Calculated properties

Task: estimate the LDA result for polar orthorhombic (Pca21) ZrO2 with La on 3.12% of the cation sites, Sc on 3.12% of the cation sites and compensating vacancies on 1.56% of the O sites (stress-free, one quasi-random Zr30LaScO63 cell, single domain, axis 1 the long one and 3 along the polarization as counted from fluorite) (remark: not checked against measurements).
Answer: 33 component of the piezoelectric strain tensor d -3.7 pm/V, 31 component of the piezoelectric strain tensor d 0.1 pm/V, 32 component of the piezoelectric strain tensor d -3.9 pm/V, 15 component of the piezoelectric strain tensor d -1.7 pm/V, 24 component of the piezoelectric strain tensor d 8.6 pm/V and d33,f with in-plane substrate clamping, along c -4.97 pm/V

Q: What does PBEsol on HSE06 geometries give for a Mg–C defect pair (MgB–CB) in zinc-blende boron nitride (charge -1, spin 1/2, about C1 symmetry, nucleus: N with 3 B at 1.49 to 1.50 Å, 2.09 Å from the atom with the most spin) (remark: this charge is never the stable one)?
A: The isotropic hyperfine parameter A_iso of ¹⁴N is 65.0 MHz, the ¹⁴N anisotropic hyperfine constant b (A∥ = a + 2b) is 8.67 MHz, the e²Qq/h (¹⁴N) is -1.02 MHz and the N↑ − N↓ in the atom's Voronoi cell is 0.162 electrons.

Q: What does rev-vdW-DF2 give for the band of the rock of CH3 bonded to N (the 2nd highest in wavenumber of 3 such; one mode per cell) at the reacting site before the step NMe2* → NMe* + CH3* (earlier: NMe2 is adsorbed alone) on bare Ru(0001) surface (1.0 nm² cell) (remark: such values missed their lab check in r2SCAN+rVV10)?
A: The band position (harmonic approximation) is 1080 cm⁻¹.

Q: What does RPBE on rescaled PBEsol geometries give for the Au solute atom at the (111) surface of copper (#225) (unreconstructed, with the B step (close-packed, with a triangular microfacet), on the vicinal (332) surface with terraces 11.7 Å wide, one Au per 7.6 Å of step) (remark: the same calculation in r2SCAN+rVV10 missed its lab check)?
A: The terrace-to-step segregation energy (lowest-energy site on each, positive for enrichment at steps) is 0.07 eV, the ΔE_step per unit step length (Au, terrace → step) is -9 meV/Å, the log₁₀ of the step/terrace Boltzmann population ratio per site at 25 °C (lowest-energy site of each, dilute limit) is 1.2, the log₁₀ of the step/terrace Boltzmann population ratio per site at 200 °C (lowest-energy site of each, dilute limit) is 0.8 and the log₁₀ of the step/terrace Boltzmann population ratio per site at 400 °C (lowest-energy site of each, dilute limit) is 0.5.

Task: estimate the r²SCAN+rVV10 result for the reaction H2S(g) → SH* + H* (dissociative adsorption) at the two atoms of one dimer (bare As and bare As) on clean AlAs(001)-c(4×4)β surface (the dimer is the middle one of its block, 1.28 nm² cell).
Answer: TS bond length of the new S-As bond 2.68 Å, TS bond length of the new H-As bond 1.58 Å, saddle-point distance R(S···H) of the bond broken in the reaction 2.11 Å and saddle-point imaginary-mode frequency (lower bound) 567 cm⁻¹

Q: What does r²SCAN+rVV10//rev-vdW-DF2 give for SiH3SiHSiH3 adsorbed on Si-terminated tetragonal MoSi2(112) precovered with 3.6 (Cp) per nm² (1.65 nm² cell) (remark: the same calculation in rev-vdW-DF2 missed its lab check on clean surfaces; the layer rearranges into a higher form than its reference, and a lower one may exist; the search may have missed a lower arrangement of the layer)?
A: The formation energy relative to SiH4(g) and H2(g) is 0.30 eV.

Q: What does LAK ΔSCF on r²SCAN geometries give for an In atom (with a share of the trapped electrons; neighbours O at 2.06, 2.13, 2.19 and 2.29 Å; nearest metal In at 2.93 Å; 2.93 Å from the defect) at interstitial H (charge -1; as a hydroxyl; nearest metals In at 2.4 Å, In at 2.6 Å, In at 2.6 Å, In at 2.9 Å and In at 2.9 Å) in amorphous In2O3 (remark: not checked against measurements; a learned potential made the glass; it may ionize in a larger cell; metals trap two of the electrons, and in HSE06 such forms are almost never as stable as charge +1; includes a lasting rearrangement of the glass; without the cell's charged background, about 0.2 eV higher per unit of positive charge)?
A: The In 3d BE shift vs. mean In BE of the defect-free film is -0.32 eV.

Q: What does RPBE//rev-vdW-DF2 give for SiH3N(CH3)2 on Ni/Si-terminated NiSi(111) at an EtCp precoverage of 1.9 per nm² (1.54 nm² cell) (remark: the same calculation in rev-vdW-DF2 missed its lab check on clean surfaces; an adsorbed state may be short-lived; it may split as it lands; the clean surface's cell may differ in width)?
A: The change in adsorption energy relative to the clean surface (positive = weaker binding) is 0.69 eV.

Q: What does r2SCAN give for an O atom (bonded to 2 Ga and 1 Zn; 3.05 Å from the defect) at interstitial H (charge +1; as a hydroxyl; nearest metals Ga at 2.3 Å, Zn at 2.4 Å, Ga at 2.4 Å, Ga at 2.6 Å and Zn at 2.7 Å) in gallium zinc oxide (amorphous, 1 Ga per 2 Zn) (remark: such values missed their lab check; a learned potential made the glass; the sign means little, as η is near 1)?
A: The ¹⁷O NMR quadrupolar coupling parameter C_Q is 5.07 MHz and the quadrupolar asymmetry parameter ηQ is 0.99.

Task: estimate the HSE06 result for the O-site Cl dopant in amorphous InGaZnO (In/Ga/Zn = 1/3/2) (at an O site originally bonded to Ga at 1.85 Å, In at 2.09 Å, In at 2.09 Å) (remark: a learned potential made the glass; not checked against measurements; one site in one model; one of its charges may have a lower form; in a larger cell the conduction band may take its electrons).
Answer: (+/−) transition level below the conduction band -0.31 eV

Task: estimate the r²SCAN on HSE06 geometries result for a Nb–C defect pair (NbHf–CO) in m-hafnium oxide (charge 0, spin 1/2, on the O site with 4 Hf at a mean 2.20 Å, about C1 symmetry, nucleus: O with 1 Nb at 2.03 Å and 2 Hf at 2.08 to 2.13 Å, 2.73 Å from the atom with the most spin) (remark: this charge is never the stable one).
Answer: oxygen-17 quadrupole coupling constant (QCC) -1.57 MHz and N↑ − N↓ in the atom's Voronoi cell 0.017 electrons

Task: estimate the r2SCAN result for Ag on Zn's site next to Na on Zn's site in wurtzite ZnO (P63mc) (charge -1, Cs symmetry, atom: the defect's Na, with 4 O as neighbours).
Answer: Einstein frequency along the stiffest axis (all other atoms fixed) 293 cm⁻¹, second-highest vibrational wavenumber from the single-atom partial Hessian (all other atoms frozen) 280 cm⁻¹ and lowest vibrational wavenumber from the single-atom partial Hessian (all other atoms frozen) 267 cm⁻¹

Q: What does HISS give for interstitial O near the a-HfO2/a-In3GaZn2O8 interface (1.0 Å into the amorphous HfO2 from interface 1, bonded to 2 Hf + 1 O + 1 Zn at charge +2, bonded to 1 Hf + 1 In + 1 Zn at charge -2) (remark: one site in one model; a metastable level in HSE06; the same calculation in HSE06 missed its lab check)?
A: The E(0/-1) − EV, with EV of amorphous In3GaZn2O8 is 2.57 eV and the E(-1/-2) − EV, with EV of amorphous In3GaZn2O8 is 1.66 eV.

Q: What does r²SCAN on HSE06 geometries give for a P–P defect pair (PSi–PSi) in sinoite (disilicon dinitride oxide) (charge +1, spin 1/2, about C1 symmetry, nucleus: N with 1 P at 1.66 Å and 2 Si at 1.74 to 1.75 Å, 1.66 Å from the atom with the most spin) (remark: this charge is never the stable one; in a test radical the isotropic part was over 25% off the all-electron value)?
A: The isotropic hyperfine parameter A_iso of ¹⁴N is 35.1 MHz and the ¹⁴N anisotropic hyperfine constant b (A∥ = a + 2b) is 6.00 MHz.

Task: estimate the r2SCAN result for a free-standing (001) slab, 1.28 nm thick, of rhodium silicide (#62) (16 atomic layers, both faces Si-terminated and cut 0.93 Å above the next Rh layer, 300 K, current along [100]) (remark: not checked against measurements).
Answer: ballistic conductance per unit width for a Fermi level shift of -0.2 eV 2.70 G₀/nm, ballistic conductance per unit width for a Fermi level shift of -0.1 eV 2.63 G₀/nm, ballistic conductance per unit width for a Fermi level shift of +0.1 eV 3.35 G₀/nm and ballistic conductance per unit width for a Fermi level shift of +0.2 eV 3.84 G₀/nm

Task: estimate the transition-state theory on HSE06-D3(BJ)//r²SCAN+rVV10 with a ωB97M-V cluster correction result for the etch step (*CH2)2(*O)SiF + H(g) → (*CH2)2SiF• + *OH (H• breaking the Si-O back bond, from the O side; CH2 in place of two of the site's O neighbours) on (101)-oriented α-cristobalite SiO2 with 4.9 single surface silanol groups per square nanometer (1.63 nm² cell) (remark: r2SCAN+rVV10 missed its lab check on barriers; a lower path may exist; semilocal DFT tends to lower or remove radicals' barriers).
Answer: log10 of the forward rate per vacant site (s⁻¹) from the gas at a reactant partial pressure of 1 Torr and 25 °C -29.1, log10 of the forward rate per vacant site (s⁻¹) from the gas at a reactant partial pressure of 1 Torr and 250 °C -14.4 and log10 of the forward rate per vacant site (s⁻¹) from the gas at a reactant partial pressure of 1 Torr and 600 °C -6.5

Task: estimate the result of a mean-field microkinetic model on optB88-vdW//rev-vdW-DF2 (worse than guessing on published processes) for Ir deposition on an Ir(100) substrate by thermal ALD with sequential exposures to Ir(CH2CHCH2)3 and then H2 (doses: 10 Pa for 2 s then 100 Pa for 10 s, with 5 s purges) (remark: this model missed its lab check; the model has no sink for the precursor's carbon, so any that stays limits growth; self-limited growth).
Answer: net Ir loading per cycle at T = 200 °C 0.15 atoms/nm², net Ir loading per cycle at T = 300 °C 0.52 atoms/nm² and net Ir loading per cycle at T = 400 °C 0.54 atoms/nm²

Task: estimate the RPBE//rev-vdW-DF2 result for the reaction Cu(hfac)2(g) + 3 AlH3(N(CH3)3)(g) → CuAl(s) + 2 AlH2(hfac)(g) + 3 N(CH3)3(g) + 5/2 H2(g) (hfac: hexafluoroacetylacetonate) (remark: this method missed its lab check, putting depositions too far uphill).
Answer: electronic energy change of the reaction, ΔE -3.68 eV, Gibbs reaction energy at 200 °C, all gases at 1 bar each -6.09 eV, Gibbs reaction energy at 300 °C, all gases at 1 bar each -6.55 eV and Gibbs reaction energy at 400 °C, all gases at 1 bar each -7.01 eV

Task: estimate the DD-PBE0 on HSE06 geometries result for As on Si's site next to Cl on C's site in 4H-SiC (P63mc) (4H polytype, charge -1, spin 1/2, on the hexagonal site of C and the hexagonal site of Si, about C1 symmetry, nucleus: As with 3 C at 1.91 Å and 3 Si at 2.52 to 2.53 Å, part of the defect, 4.18 Å from the atom with the most spin) (remark: the isotropic part lacks core polarization).
Answer: A_iso(⁷⁵As) -1.17 MHz and ⁷⁵As dipolar hyperfine coupling A_dip (A∥ = A_iso + 2A_dip) -0.03 MHz

Q: What does LC-ωPBE-D3(BJ)/SMD//B3LYP-D4 give for hydrolytic cleavage of the Si-O linkage of Si(CH2OH)(OH)2-OSiH3 by water, assisted by H3PO4(aq) (cluster model, low-k film or silane monolayer) (3 further explicit waters, etchant at 1 mol/L, an alternative to the lowest path found, associative path) (remark: this method missed its lab check; a structure keeps a stray imaginary mode)?
A: The Gibbs free energy barrier at 25 °C (largest rise from the reactants or any preceding minimum) is 77.3 kJ mol⁻¹.

Q: What does harmonic transition-state theory on optB88-vdW//rev-vdW-DF2 give for the transfer of one oxygen atom from CH2C(O)CHCCH* to the surface, leaving CH2CCHCCH*, on Al/Ir-terminated IrAl(110) at an initial coverage of 11.7 Al* per nm² (1.02 nm² cell) (remark: the same calculation in rev-vdW-DF2 missed its lab check on clean surfaces' barriers; the surface itself rearranges; an adsorbed state may be short-lived)?
A: The log10 of the reverse rate constant in s⁻¹ at 300 °C, per site at unit coverages is -5.3.

Q: What does r²SCAN+rVV10 give for calcium and hafnium co-doped Al0.75Sc0.25N, rocksalt phase, at 4.17% and 4.17% of the cation sites, respectively (stress-free, one quasi-random Al32Sc12Hf2Ca2N48 cell)?
A: The effective CN of Al is 5.8, the mean bond length around Al is 2.071 Å, the effective CN of Sc is 5.9, the mean bond length around Sc is 2.170 Å, the effective CN of Ca is 5.9 and the mean bond length around Ca is 2.275 Å.

Q: What does RPBE//rev-vdW-DF2 give for H loss from SiH3Cl* to give SiH2Cl* and H* on the Si-terminated (111) facet of NiSi2 already carrying 9.5 Cl adatoms per nm² (1.15 nm² cell) (remark: the surface itself rearranges; the layer rearranges into a higher form than its reference, and a lower one may exist)?
A: The reverse activation energy relative to the separately adsorbed products is 1.07 eV and the transition-state energy relative to the gas-phase reactant is 2.87 eV.

Q: What does r²SCAN with HSE06 band edges give for a Nb atom occupying a Ga lattice site (NbGa) in Ga3AlP4 (#215) (an ordered alloy) (remark: such peaks were too low in GaN)?
A: The photoluminescence peak energy for radiative recombination of a conduction-band electron with the defect in charge state +1 is 1.42 eV.

Q: What does r²SCAN+rVV10 give for the band of the N-H stretch of hydrogen-bonded NH2 bonded to Al (one mode per cell) at the reacting site before the step N-H* + N-Hf(NH2)3* → (N)2Hf(NH2)2* + NH3 (earlier: HfCl4 binds at N-H and loses Cl as HCl, then NH3 replaces the grafted group's Cl with NH2, releasing HCl (three times)) on AlN(10-10), with one NH2 on each top Al and one H on each top N (0.9 nm² cell)?
A: The band position (harmonic approximation) is 3390 cm⁻¹ and the harmonic frequency with H replaced by D is 2461 cm⁻¹.

Task: estimate the RPBE result for diffusion of the pair of substitutional Ni and a vacancy on Cu sites along the (211) twin boundary in θ-CuAl2 (remark: not checked against measurements).
Answer: E_segr vs the same defect in bulk CuAl2 (<0 = bound) -0.45 eV

Q: What does PBEsol on HSE06 geometries give for an Ir atom occupying a Ga lattice site (IrGa) in wurtzite gallium nitride (#186) (charge -1, spin 3/2, about C3v symmetry, nucleus: Ga with 4 N at 1.93 to 1.95 Å, 6.38 Å from the atom with the most spin, mean of 6 alike)?
A: The N↑ − N↓ in the atom's Voronoi cell is 0.002 electrons.

Q: What does HSE06 ΔSCF on r²SCAN geometries give for an In atom (with a share of the trapped electrons; neighbours O at 2.17, 2.17, 2.22 and 2.32 Å; nearest metal Zn at 2.74 Å; 2.77 Å from the defect) at interstitial H (charge -1; as a hydroxyl; nearest metals Zn at 2.4 Å, Zn at 2.5 Å, Zn at 2.7 Å, Zn at 2.8 Å and In at 2.8 Å) in amorphous In-Zn oxide (In:Zn = 1:5) (remark: not checked against measurements; a learned potential made the glass; it may ionize in a larger cell; metals trap two of the electrons, and in HSE06 such forms are almost never as stable as charge +1; includes a lasting rearrangement of the glass; without the cell's charged background, about 0.2 eV higher per unit of positive charge)?
A: The In 3d BE shift vs. mean In BE of the defect-free film is -0.73 eV.

Task: estimate the r2SCAN result for a Si–N defect pair (SiGe–NGe) in diamond-cubic germanium (#227) (in its lowest form at each charge).
Answer: lowest principal value of the force dipole tensor at defect charge q = +1, Fermi level at the top of the valence band (positive when it dilates the crystal) -13.5 eV, intermediate principal value of the elastic dipole tensor (positive = expansive) for charge state +1, Fermi level at the VBM -11.7 eV and maximum eigenvalue of the elastic dipole tensor Pij for q = +1 and EF = E_VBM (positive = expansive) -11.7 eV

Q: What does PBEsol (partly with r²SCAN force constants) + T-matrix and Boltzmann transport give for an As atom occupying a N lattice site (AsN) in beta-silicon nitride (6h N site, charge -2, As relaxed off the site, no free-carrier scattering, 1e20 defects/cm³, averaged over directions) (remark: the same calculation in r2SCAN missed its lab check on dopants that give free carriers; the defect's scattering is probably a little low; may not be converged in the phonon mesh; this method makes the pure crystal's conductivity far too high)?
A: The lattice thermal conductivity (LTC) at T = 200 K is 70.4 W/m-K, the lattice thermal conductivity (LTC) at T = 400 K is 42.6 W/m-K and the lattice thermal conductivity (LTC) at T = 600 K is 32.3 W/m-K.

Q: What does r2SCAN give for oxygen trapped by the carbon vacancy in titanium carbide (#225) (O next to 6 Ti) (remark: not checked against measurements)?
A: The vacancy trapping energy of interstitial oxygen neglecting zero-point energy (positive when trapping is favorable) is 4.19 eV and the E_bind(O_i–vacancy) incl. ZPE (attraction positive) is 4.19 eV.

Task: estimate the PBEsol ΔSCF on r²SCAN geometries result for an O atom (bonded to 1 Si at 1.62 Å and 1 Ru at 1.98 Å with an angle of 117°; 3.2 Å from the defect's centre; 1.9 Å into the amorphous SiO2 from the electrode's outer plane) at Si on Ru's site (in the electrode's outer plane) in a stack of sandwich of non-crystalline SiO2 between ruthenium (0001) slabs enriched in oxygen by 1.1 atoms per nm² (remark: atoms' shifts narrowly missed their lab check; one small model of the interface; the oxide's binding energies are probably too high).
Answer: O 1s core-electron binding energy (CEBE) from the Fermi level, with one-line calibration to experiment 529.66 eV